Computed values

At the rVV10 level, Cl1 F5 O2 W2 (space group C2/m) shows a compression modulus of 53 GPa.
At the PBEsol level, Pt2 Si1 Sn1 Ti2 (space group R3m) shows a compression modulus of 163 GPa.
At the PBEsol level, S1 Sb1 Sc1 (space group P4/nmm) shows a compression modulus of 67 GPa.
According to PET-OMat-S (machine-learned potential), HfNbRh6 (space group P4/mmm) has a compression modulus of 229 GPa.
According to HSE06+D3(BJ), La4 S2 Se1 Te3 (space group Pm) has a compression modulus of 34 GPa.
According to MACE-MPA-0 (machine-learned potential), Al2 Mo1 Ti1 (space group Imm2) has a compression modulus of 143 GPa.
According to HSE06+D3(BJ), Ga3 In1 S2 Se1 Te1 (space group Cm) has a compression modulus of 34 GPa.
According to PBEsol, Cu1 In1 Pt1 Ti1 (space group F4̄3m) has a compression modulus of 165 GPa.
According to PBEsol, Al1 As3 B1 In1 (space group Cm) has a compression modulus of 79 GPa.
At the PBEsol level, ordered AgBr₀.₂I₀.₈ (space group I4/mmm) shows a compression modulus of 48 GPa.
According to B3LYP, F4 H2 K2 Mg1 Zn1 (space group I4/mmm) has a compression modulus of 34 GPa.
According to vdW-DF-C09, Cu2 In1 La1 O4 (space group P3̄m1) has a compression modulus of 116 GPa.
At the PBEsol level, Ba1 Sc1 Zn4 (space group Pmmm) shows a compression modulus of 47 GPa.
According to PET-OMAD-S (machine-learned potential), B2 Ba1 O7 Sb2 (space group R32) has a compression modulus of 80 GPa.
According to PBEsol, Au1 In1 Sn2 (space group P4/mmm) has a compression modulus of 69 GPa.
According to PET-OMat-S (machine-learned potential), Al2 Cu2 Ni1 Rh1 Ta2 (space group P4̄m2) has a compression modulus of 178 GPa.
According to SevenNet-l3i5 (machine-learned potential), Cu1 Nb1 Ni6 (space group Cmmm) has a compression modulus of 204 GPa.
According to r2SCAN, B1 CsI has a compression modulus of 10 GPa. Experimentally, CsI (Pm-3m) has a bulk modulus of 12.5 GPa (piston volume).
According to PET-OMat-S (machine-learned potential), Co1 Ni2 Pt5 (space group I4/mmm) has a compression modulus of 210 GPa.
According to r2SCAN, S2 Sc1 Y1 (space group P4/mmm) has a compression modulus of 101 GPa.
At the PET-OMAD-S (machine-learned potential) level, Hf1 Nb5 (space group C2/m) shows a compression modulus of 133 GPa.
According to PBEsol, Ga1 Mg1 Y1 Zn1 (space group F4̄3m) has a compression modulus of 65 GPa.
At the HSE06 level, LaYPt2 (space group Amm2) shows a compression modulus of 96 GPa.
At the r2SCAN level, PtAuIn (space group Imma) shows a compression modulus of 123 GPa.
At the HSEsol level, Fe1 Nb5 (space group P4/mmm) shows a compression modulus of 175 GPa.
According to PBEsol, Cu4SiGeTe6 (space group Cm) has a compression modulus of 60 GPa.
At the r2SCAN level, TiMo3 (space group Fm-3m) shows a compression modulus of 230 GPa.
At the PET-MAD-S 1.6 (machine-learned potential) level, Ca3GeN3 (space group R-3) shows a compression modulus of 84 GPa.
At the PBEsol level, ordered Hf₁.₅Zr₀.₅Al (space group P3̄m1) shows a compression modulus of 116 GPa.
At the PBEsol level, K3 S2 Sb1 Se2 (space group Fmm2) shows a compression modulus of 15 GPa.
According to PET-OMat-S (machine-learned potential), Ag1 Cu2 Ir1 (space group P4/mmm) has a compression modulus of 156 GPa.
According to PBEsol, CsNa2TaS4 (space group I-42m) has a compression modulus of 22 GPa.